Computed values

We ran GGA-PBE on NbTiGe4 (110) (F222, #22) (d_slab = 4.4 Å) and found that its average nearest-neighbor distance ⟨dNN⟩ is 2.551 Å, its vertical distance between the film's topmost and bottommost nuclei is 3.901 Å and its minimum interatomic distance is 2.537 Å.